DFT results

PdAsSe (P213), r2SCAN structure / DFT (r2SCAN) / ballistic conductance per area (across the (001) plane): 0.422 ×10¹⁵ S/m² / ballistic conductance per area (across the (110) plane): 0.422 ×10¹⁵ S/m² / ballistic conductance per area (across the (111) plane): 0.436 ×10¹⁵ S/m²
NiSi2P3 (Imm2), r2SCAN structure, axes a < c < b / DFT (r2SCAN) / ballistic conductance per area (across the (001) plane): 0.141 ×10¹⁵ S/m² / ballistic conductance per area (across the (100) plane): 0.313 ×10¹⁵ S/m² / ballistic conductance per area (across the (010) plane): 0.127 ×10¹⁵ S/m² / ballistic conductance per area (across the (110) plane): 0.305 ×10¹⁵ S/m² / ballistic conductance per area (across the (101) plane): 0.281 ×10¹⁵ S/m² / ballistic conductance per area (across the (011) plane): 0.139 ×10¹⁵ S/m²
Li-Pd compound LiPd (P-6m2) / r2SCAN+SOC (remark: not checked against measurements) / ballistic conductance per area (across the (0001) plane): 0.255 ×10¹⁵ S/m² / ballistic conductance per area (across the (10-10) plane): 0.720 ×10¹⁵ S/m² / ballistic conductance per area (across the (11-20) plane): 0.765 ×10¹⁵ S/m² / ballistic conductance per area (across the (10-11) plane): 0.647 ×10¹⁵ S/m² / ballistic conductance per area (mean over all planes): 0.627 ×10¹⁵ S/m²
Lu-Zn compound LuZn3 (Pnma), r2SCAN structure, axes b < a < c / r2SCAN+SOC / ballistic conductance per area (across the (111) plane): 0.503 ×10¹⁵ S/m²
β-tungsten diphosphide, r2SCAN structure, axes a < c < b / DFT (PBEsol) / ballistic conductance per area (across the (111) plane): 0.199 ×10¹⁵ S/m²
SrNb4O6 (P4/mmm), r2SCAN structure / hybrid DFT (HSE06) / ballistic conductance per area (across the (001) plane): 0.0327 ×10¹⁵ S/m² / ballistic conductance per area (across the (100) plane): 0.331 ×10¹⁵ S/m² / ballistic conductance per area (across the (110) plane): 0.328 ×10¹⁵ S/m² / ballistic conductance per area (across the (101) plane): 0.321 ×10¹⁵ S/m² / ballistic conductance per area (across the (111) plane): 0.323 ×10¹⁵ S/m²
lanthanum iridium germanide LaIr3Ge2 (P6/mmm), r2SCAN structure / DFT (PBEsol) / ballistic conductance per area (across the (0001) plane): 0.751 ×10¹⁵ S/m² / ballistic conductance per area (across the (10-10) plane): 0.245 ×10¹⁵ S/m² / ballistic conductance per area (across the (11-20) plane): 0.246 ×10¹⁵ S/m² / ballistic conductance per area (across the (10-11) plane): 0.626 ×10¹⁵ S/m²
rock-salt silver monofluoride, r2SCAN structure / DFT (PBEsol) (remark: it has a gap, or nearly one, in some functional, so may be no metal; the lattice has imaginary phonons at 295 K in one or more functionals) / ballistic conductance per area (across the (001) plane): 0.110 ×10¹⁵ S/m² / ballistic conductance per area (across the (110) plane): 0.124 ×10¹⁵ S/m² / ballistic conductance per area (across the (111) plane): 0.125 ×10¹⁵ S/m²